First-principles data

β-Si₃N₄ (0001) facet functionalized with OH at 6.0/nm² and NH at 6.0/nm², Al atom (bonded to 3 C, and to O of the surface) of intact adsorbed AlEt3, adsorbate coverage of 0.67 per nm²; r2SCAN+rVV10 (remark: the surface is metastable, as it has a lower form); minimum bond distance r_min(Al–C): 1.97 Å; longest Al–C bond length: 2.00 Å; length of the Al-O bond to the substrate: 1.98 Å; vertical position with respect to the top non-H surface atom prior to adsorption: 1.9 Å
clean monoclinic HfO₂(001) slab, Al atom (bonded to 2 C and Cl, and to O of the surface) of intact adsorbed AlMe2Cl, adsorbate coverage of 0.95 per nm²; r2SCAN+rVV10 (remark: the surface is metastable, as it has a lower form; a bond of the surface opens); minimum bond distance r_min(Al–C): 1.94 Å; longest Al–C bond length: 1.95 Å; Al–Cl bond length: 2.43 Å; length of the Al-O bond to the substrate: 1.80 Å; vertical position with respect to the top non-H surface atom prior to adsorption: 1.8 Å
TiN(111) with a full NH adlayer extending the nitrogen sublattice, Al atom (in C2H6Al; bonded to 2 C, and to 2 N of the surface) of the adsorbed product of the step N-H* + AlMe3 → N-AlMe2* + CH4, adsorbate coverage of 1.08 per nm²; r2SCAN+rVV10 (remark: an idealized termination; the product may have lower forms); minimum bond distance r_min(Al–C): 2.00 Å; longest Al–C bond length: 2.01 Å; shortest Al–N_surf bond distance: 1.91 Å; longest Al–N bond length to the surface: 2.03 Å; vertical position with respect to the top non-H surface atom prior to adsorption: 1.5 Å